Compound	Symmetry	Functional	Remark	net spin moment [Bohr magnetons per atom]
CoNiB	Fmmm	DFT (r2SCAN)	-	0.00
langbeinite-type Tl2Mn2(SO4)3	-	r2SCAN+U+rVV10	the magnetic order is undecided	0.00
LiBaMgSbTe	Pnma	HSE06+D3	-	0.00
Co2Fe4O9	P-3c1	DFT (r2SCAN)	-	0.00
AlBN2	Pmc21	DFT (r2SCAN)	-	0.00
LiCd3Co4Mn8S16	P-4m2	DFT (r2SCAN)	-	0.84
Ca3MoO5	P21/c	DFT (r2SCAN)	-	0.00
Ti2MoN4	Amm2	DFT (r2SCAN)	-	0.00
K5TiVOF12	Cm	DFT (r2SCAN)	-	0.00
zircon-type ScPO4	-	DFT (r2SCAN)	-	0.00
AcAlO3	Pm-3m	DFT (r2SCAN)	-	0.00
ZnSc2CrO6	P21/c	r2SCAN+U	the magnetic order is undecided	0.20